| Crystal | Space group | Functional | Calculated bandgap [eV] |
|---|---|---|---|
| tungsten cobalt gallium sulfide (W$_{4}$CoGaS$_{8}$) | No. 216 | PBEsol+DMFT | 0.00 |
| W3Te4 | P63/m | rMS-RPBEl | 0.00 |